We ran PW91 on Zr3TiN4 (space group P4/mmm) (under +0.75% of biaxial strain in the (001) plane) and found that its average DOS within approximately ±0.4 eV of the Fermi level is 0.389 states/eV per atom.
When rhombohedral perovskite praseodymium aluminate is calculated with PBE (remark: doubtful), the average DOS within approximately ±0.4 eV of the Fermi level is 1.019 states/eV per atom and the spin polarisation of the electronic states near the Fermi level is 100 %.